DFT results

At the HISS level, the (100) surface of Sc4CNO2 [I4/mmm] (11.2 Å film) (remark: doubtful) shows a work function of 1.84 eV.
At the DFT (LDA) level, a (100)-oriented Ti2ZnAl3 surface [Cmmm] (5.8 Å film) shows a work function of 3.89 eV.
According to hybrid DFT (HSE06), a (101) film of Sr2YCu3O6 (about 11 Å thick (on the ordered crystal's own axes)) (remark: doubtful) has a work function of 3.74 eV.
At the MVS level, a (001)-oriented Mg2LaPd surface [Cmcm] (12.4 Å film) shows a work function of 3.29 eV.
At the hybrid DFT (HSE06) level, a (110)-oriented Sr2AgGa surface [P4/mmm] (13.5 Å film) shows a work function of 2.74 eV.
According to r2SCAN+rVV10, a (11-20)-oriented HgSnBi2 surface [R-3m] (8.8 Å film) has a work function of 4.33 eV.
According to hybrid DFT (HSE06), a (11-20)-oriented CoNi2InSb surface [P-6m2] (4.1 Å film) has a work function of 4.46 eV.
At the hybrid DFT (HSE06) level, a (001)-oriented Ta5Sb4 surface [I4/m] (7.0 Å film) shows a work function of 4.58 eV.
At the DFT-PBEsol level, a (11-20)-oriented V3WAl2C2 surface [P3m1] (7.3 Å film) shows a work function of 3.97 eV.
According to HSEsol, a (110)-oriented Mg3La4Y surface [P4/mmm] (8.2 Å film) has a work function of 3.07 eV.
At the WC level, a (010)-oriented Pd3AgTe surface [P2_1/m] (9.4 Å film) shows a work function of 4.64 eV.
According to mBEEF, a (0001)-oriented Ca2Pd6Si surface [R-3m] (5.0 Å film) has a work function of 4.46 eV.
According to DFT (r2SCAN), a (110)-oriented RuPt3 surface [P4/mmm] (3.9 Å film) has a work function of 5.66 eV.
At the r2SCAN+rVV10 level, a (110)-oriented Hf5MnFe4 surface [P4/mmm] (8.8 Å film) shows a work function of 4.56 eV.
At the DFT (r2SCAN) level, a (100)-oriented C54 RuAl2 surface (3.5 Å film) shows a work function of 3.76 eV.
According to DFT-PBEsol, a (100)-oriented NpNi2Ge2 surface [I4/mmm] (4.0 Å film) (remark: not the ground state) has a work function of 4.29 eV.
According to DFT (r2SCAN), the (10-10) surface of Ru5Ir [P-62m] (8.1 Å film) has a work function of 4.37 eV.
At the hybrid DFT (HSE06) level, a (100) film of Sc3SiN (about 9 Å thick (on the ordered crystal's own axes), with In for the outermost Sc) shows a work function of 3.85 eV.
At the AM05 level, a (11-20)-oriented BaSr2Mg2In2 surface [R-3m] (7.8 Å film) shows a work function of 1.94 eV.
According to DFT (r2SCAN), a (311)-oriented L12 VPt3 surface (7.0 Å film) (remark: doubtful) has a work function of 5.06 eV.
At the DFT-PBEsol level, a (001)-oriented Au5Sn4 surface [I4/m] (8.1 Å film) shows a work function of 4.51 eV.
At the r2SCAN+D3(BJ)-ATM level, the (11-20) surface of Ag5Al3 [R3m] (4.4 Å film) (remark: doubtful: the cells may differ in a second way, such as a distortion that only some of them made, so their differences needn't come from the stated change) shows a work function of 4.37 eV.
According to hybrid DFT (HSE06), a (110) film of La2AuCu (about 8 Å thick (on the ordered crystal's own axes), with Hg for the outermost Au) (remark: doubtful: this k-mesh is coarse for a metal) has a work function of 3.07 eV.
At the DFT (LDA) level, a (100)-oriented Nb2Co2In surface [P4/mbm] (7.0 Å film) shows a work function of 4.33 eV.
According to hybrid DFT (HSE06), a (100) film of HfPd2Cu (about 8 Å thick ({110} on the underlying tetragonal axes), with Li for the outermost Cu) has a work function of 3.83 eV.
At the DFT (r2SCAN) level, a (110)-oriented MgNbPt2 surface [P4/mmm] (4.0 Å film) shows a work function of 4.33 eV.
At the BLYP level, a (010)-oriented PdNi2Ge2 surface [Pm] (12.9 Å film) shows a work function of 4.23 eV.
At the N12 level, a (10-10)-oriented Rh2Ga2Ge surface [P-3m1] (3.6 Å film) (remark: doubtful) shows a work function of 4.15 eV.
At the BLYP level, the (110) surface of RhZn [Pm-3m] (10.5 Å film) shows a work function of 4.33 eV.
At the DFT-PBEsol level, a (11-20)-oriented Ti2Ta2Ru3Cu surface [R3m] (8.7 Å film) shows a work function of 4.54 eV.
At the DFT-PBEsol level, a (10-10)-oriented Ta2Fe3Co surface [P6_3/mmc] (8.1 Å film) shows a work function of 4.36 eV.
According to DFT (r2SCAN), a (100)-oriented NiSbAs surface [Pmn2_1] (9.3 Å film) has a work function of 4.78 eV.